At the rev-vdW-DF2//r²SCAN+rVV10 level, SiMe3Cl adsorbed on hydroxylated monoclinic HfO2(-111), with 2.3 terminal OH, 2.3 bridging OH and 2.3 H2O per nm² (coverage 0.76 per nm², intact) (remark: not checked against measurements) shows an electronic adsorption energy ΔE_ads, exothermic negative of -0.55 eV.